| Compound | Case | Method | Remark | Energy measured from the phase-separated perovskites 0.625 CaTiO3 + 0.375 LaAlO3 [meV per formula unit] |
|---|---|---|---|---|
| perovskite-phase CaTiO3 with La occupying 3 of the Ca sites and Al occupying 3 of the Ti sites in 8 formula units | one SQS supercell, lattice and ions fully relaxed | HSE06 on r2SCAN+rVV10 geometries | not checked against measurements; the perovskite cell's tilts and polarity may come from its cation order | 51.4 |